r²SCAN run on FeYF6, Co substitutional on Fe in a sheet, with 25% cobalt finished: ionization energy = 8.40 eV